First-principles data

In2CuAsTe2 (I-4m2) by PET-OMat-S (machine-learned potential) (remark: without LO-TO splitting) => highest phonon wavenumber at q = 0 (without LO–TO splitting) 197 cm-1
Li3In2 (R-3m), (10-11) surface, 11.7 Å film by AM05 => surface energy 0.8 J/m^2
Pd2Pt2Sr2P3(100) surface (I-4m2), 4.2 Å film by PET-MAD-S 1.6 (machine-learned potential) => surface energy 1.2 J/m^2
Al2GaP3(10-10) surface (P31m), 5.8 Å film by HSE06 => computed band gap 2.0 eV
Ga2NiRhSr (I-4m2) by SOGGA => density of electronic states g(E) within roughly 0.4 eV on either side of the Fermi level 0.477 states/eV per atom
SnMg4Sr2Ge3 (C222) by HSE06 (remark: doubtful) => density of electronic states g(E) within roughly 0.4 eV on either side of the Fermi level 0.146 states/eV per atom
Zr4TiNbN6 (P3m1), neutral Ti vacancy, 48-atom cell by HSE06 => density of electronic states g(E) within roughly 0.4 eV on either side of the Fermi level 0.270 states/eV per atom
WCaO4 (C2/c), zirconium incorporated on the calcium sublattice, 1 in 4 by SOGGA (remark: doubtful) => total spin moment per cell 0.281 Bohr magnetons, highest spin magnetic moment among all atomic sites 0.201 Bohr magnetons
HgCd4MgS6 (Cm), neutral mercury on the cadmium site (site 2 of 4), 36-atom cell, from the pure elements by r2SCAN => formation enthalpy 1.2 eV
Co3Cu (R-3m), (11-20) surface, 3.7 Å film by AM05 (remark: doubtful: it includes the strain energy of another functional's geometry) => surface energy 2.9 J/m^2
CsBH4(001) surface (F-43m), 10.8 Å film by r2SCAN+D3(BJ) => computed band gap 6.0 eV
LaH2Cl (R-3m), nanosheet, 1 layer by rVV10 => formation energy -1.3 eV per atom
Hf3Sc2N4(10-10) surface (P-3m1), 5.5 Å film by HSE06 (remark: doubtful: it includes the strain energy of another functional's geometry) => surface energy 2.8 J/m^2
NaO2Cl(100) surface (C2/c), 8.7 Å film by HSE06 => VBM depth below vacuum 6.1 eV
BeCd2Zn5Te8 (R3m) by HSE06 => computed largest spacing between adjacent energy levels near the Fermi level 1.893 eV, computed HOMO-LUMO energy gap ΔEHL 1.893 eV
Al4Ni3Ru (P4/mmm), copper incorporated on the nickel sublattice (next to 8 Al and 6 Ni), 1 in 12 by r2SCAN => a-axis length 2.934 Å, c lattice constant 11.39 Å, mean dopant–neighbour distance over the 14 closest atoms 2.684 Å, lattice volume change on a per-atom basis 0.506 %
AuCaSrP (Cm) by PBEsol+D3(BJ) => formation energy -0.8 eV per atom
MoN (P3m1), niobium incorporated on the molybdenum sublattice, 1 in 18 by PBEsol => substitution energy E_sub -1.7 eV
PbMgSSe(11-20) surface (P-6m2), 10.0 Å film by HSE06 => computed direct gap Eg,dir 1.698 eV
GaIn2Mg3(010) surface (Cmmm), 6.8 Å film by PBEsol => surface energy 0.7 J/m^2
elpasolite CuNaRb2F6 by r2SCAN => highest spin magnetic moment among all atomic sites 1.156 Bohr magnetons
Ni6YGe6 (P6/mmm) by PBEsol => formation energy -0.5 eV per atom
γ-H4NI, nanosheet, 2 layers by HSE06+D3 => computed band gap 5.0 eV
Cd4Mg2SSe5 (Pm), antimony incorporated on the selenium sublattice (site 1 of 5), 1 in 10 by r2SCAN => substitution energy E_sub 3.0 eV
Sn2Pb3SeTe4(100) surface (Imm2), 6.7 Å film by HSE06 => work function φ 4.2 eV
InPt2SrSb (P21/m) by HSE06 (remark: doubtful: it includes the strain energy of another functional's geometry) => formation energy -0.9 eV per atom
AlGaB2P4 (Cm), neutral missing phosphorus atom (site 3 of 4), 32-atom cell by BLYP => computed largest spacing between adjacent energy levels near the Fermi level 0.219 eV, computed HOMO-LUMO energy gap ΔEHL 0.000 eV
ZrNiBi (F-43m) by r2SCAN => atomic volume 20 A^3/atom
Si2Te3, neutral silicon on the tellurium site in a sheet, 30-atom cell by HISS => density of electronic states g(E) within roughly 0.4 eV on either side of the Fermi level 0.233 states/eV per atom
AgNCO (P21/m), beryllium incorporated on the nitrogen sublattice, 1 in 12 by LMBJ => total spin moment per cell 1 Bohr magnetons, highest spin magnetic moment among all atomic sites 0.185 Bohr magnetons
MnCs2Br6 (Fm-3m) by PBEsol (remark: without LO-TO splitting) => highest phonon wavenumber at q = 0 (without LO–TO splitting) 262 cm-1
Al4Cu2Ti(11-20) surface (R3m), 7.0 Å film by rev-vdW-DF2 => density of electronic states g(E) within roughly 0.2 eV on either side of the Fermi level 0.568 states/eV per atom